Calculated properties

With DFT-HSE06, we obtain for HfPdGeSi (Pmn2_1) a volume of 17.3 A^3/atom. With HSE12, we obtain for Ag2HgSe4 (I41/a) a volume of 24.5 A^3/atom.